Computed values

PBEsol gives the band of the torsion of OH bonded to Si (2 modes per cell) at the reacting site before the step Hf-O-H* + ZrCl4 → Hf-O-ZrCl3* + HCl (earlier: HfCl4 binds at O-H and loses Cl as HCl, then H2O replaces the grafted group's Cl with OH, releasing HCl (three times)) on α-cristobalite SiO2(101) with 4.9 single silanols per nm² (1.6 nm² cell) (remark: not checked against measurements; rough, from few k-points) an infrared intensity (per cell, summed over both in-plane directions) of 280 km/mol.

PBEsol predicts that the band of the rock of SiH2 bonded to Cl and Si (mixed with the motion of the slab's own bonds; one mode per cell) at the reacting site after the step SiH2Cl2(g) → SiH2Cl* + Cl* (at the two atoms of one dimer (bare Si and bare Si)) on Si (001) (2×1 phase, H-capped elsewhere) (cell area 2.4 nm²) (remark: not checked against measurements; the product may have lower forms; rough, from few k-points) has an infrared intensity (per cell, summed over both in-plane directions) of 4.9 km/mol.

PBEsol gives the band of the antisymmetric N-H stretch of weakly hydrogen-bonded NH2 bonded to Si (one mode per cell) at the reacting site after the step N-MoCl4* + NH3 → N-MoCl3(NH2)* + HCl (earlier: MoCl5 binds at N-H and loses Cl as HCl; one surface proton had also moved) on β-Si3N4(0001) with NH2 and NH coverages of 6.0 and 6.0 nm⁻² (cell area 1.5 nm²) (remark: not checked against measurements; the product may have lower forms) an infrared intensity (per cell, field normal to the surface) of 18 km/mol.

r2SCAN+rVV10 gives the band of the antisymmetric Hf-N stretch of N bonded to two C and Hf (mixed with the rock of CH3 bonded to N; one mode per cell) at the reacting site after the step Ge-H* + Hf(NEtMe)4 → Ge-Hf(NEtMe)3* + HNEtMe on H-passivated Ge(100)-2×1 surface made up of H–Ge–Ge–H dimers (cell area 1.3 nm²) (remark: not checked against measurements; this method's intensities are noisy on Si and Ge, and weak ones by twofold or more; the product may have lower forms) an infrared intensity (per cell, field normal to the surface) of 0.1 km/mol.